Calculated properties

Formula	Symmetry	System	Method	Remark	Result
NiCu2Sn4	R-3m	-1.5% biaxial strain in the (0001) plane	MACE-MPA-0 (machine-learned potential)	-	energy difference ΔE with respect to the unstrained lattice 3.117 meV per atom; direction-averaged in-plane stress σ_ip (positive for tension) -1.652 GPa
α-lithium iodate	-	+2% uniaxial strain along [0001], other dimensions held	PBEsol	-	energy difference ΔE with respect to the unstrained lattice 0.578 meV per atom; uniaxial stress (+ tensile, − compressive) 1.148 GPa
tetragonal Ir8Ge	I4/mmm	+3% biaxial strain in the (110) plane, other dimensions held	GFN1-xTB (tight binding)	-	energy difference ΔE with respect to the unstrained lattice 14.76 meV per atom; direction-averaged in-plane stress σ_ip (positive for tension) 5.374 GPa
D019 Fe3Ga	P63/mmc	-3% biaxial strain in the (0001) plane	CHGNet 0.3.0 (machine-learned potential)	-	energy difference ΔE with respect to the unstrained lattice 13.58 meV per atom; direction-averaged in-plane stress σ_ip (positive for tension) -6.526 GPa
tetragonal PbSnSeTe	P4mm	+1.5% uniaxial strain along [001]	PBEsol	-	energy difference ΔE with respect to the unstrained lattice 1.567 meV per atom; uniaxial stress (+ tensile, − compressive) 1.074 GPa
LaMnSiN	P4/nmm	-2.4% uniaxial strain along [001]	PET-OMat-S (machine-learned potential)	-	energy difference ΔE with respect to the unstrained lattice 5.580 meV per atom; uniaxial stress (+ tensile, − compressive) -4.746 GPa
orthorhombic ordered Zr0.5Ti2.5S4	Cmmm	-3% uniaxial strain along [001]	PBEsol	doubtful	energy difference ΔE with respect to the unstrained lattice 6.997 meV per atom
hexagonal SrRh6Sn3As	P-6m2	+4.5% shear strain between [11-20] and [1-100]	PET-OMAD-S (machine-learned potential)	-	energy difference ΔE with respect to the unstrained lattice 6.380 meV per atom; shear stress σ_s 2.571 GPa